Computed values

At the DFT (LDA) level, Ruddlesden-Popper-type Sr₅Ti₄O₁₃ ((001) film at 0% biaxial strain, space group Ccce, the ideal Ruddlesden-Popper cell's axes a ≤ b) (remark: the same calculation in r2SCAN+rVV10 missed its lab check; functionals disagree on whether it's polar; r2SCAN+rVV10 missed a lab check of how strain shifts anatase's soft mode) shows a relative weight of the soft mode in the phonon part of the permittivity (E ∥ a) of 0.34, a b-axis soft-mode contribution normalized to the b-axis ionic dielectric constant of 0.34 and a fraction of the c-axis ionic permittivity due to the soft mode of 0.26.